Simulation summary

Calculations on monoclinic MgZn2Te3 [No. 9] with r2SCAN yield a modulus of rigidity of 20 GPa and a Young's modulus E of 52 GPa.

Calculations on antimony (01-15) deposited on trinickel diselenide (01-12), fit 4 with r2SCAN+rVV10 yield a work of separation of 0.828 J/m^2, a shortest nearest-neighbour distance across the interface of 2.40 angstrom and a V_CPD of -0.649 eV.

With r2SCAN+rVV10, we obtain for PrHg (111) deposited on zinc (0001) a work of separation of 1.65 J/m^2, a shortest nearest-neighbour distance across the interface of 2.78 angstrom and a V_CPD of -0.341 eV.

Calculations on palladium monogermanide (011) deposited on molybdenum mononitride (10-11) with r2SCAN+rVV10 yield a work of separation of 2.40 J/m^2, a shortest nearest-neighbour distance across the interface of 1.88 angstrom and a V_CPD of 0.813 eV.

Calculations on tetragonal Mo5As4 [No. 87] with r2SCAN+rVV10 yield a work of adhesion to Zn(0001) (r2SCAN+rVV10) of 1.35 J/m^2, an interface energy with Zn(0001) (r2SCAN+rVV10) of 0.55 J/m^2 and a Wad/W_coh with Zn(0001) (r²SCAN+rVV10) of 1.134.

Calculations on a vertical Bi2Te2Se/lead iodide heterostructure of monolayers with r2SCAN+rVV10 with HSE06 band edges yield a CBO (Bi2Te2Se relative to PbI2) of -0.713 eV.

Calculations on aluminum (111) deposited on hexagonal cobalt (0001) with r2SCAN+rVV10 yield a work of separation of 3.59 J/m^2, a shortest nearest-neighbour distance across the interface of 2.28 angstrom and a V_CPD of -0.951 eV.

With r2SCAN+rVV10, we obtain for hexagonal molybdenum ditelluride (0001) deposited on MgPdF6 (0001) a work of separation of 0.567 J/m^2, a shortest nearest-neighbour distance across the interface of 2.80 angstrom and an interface dipole of -3.47 eV.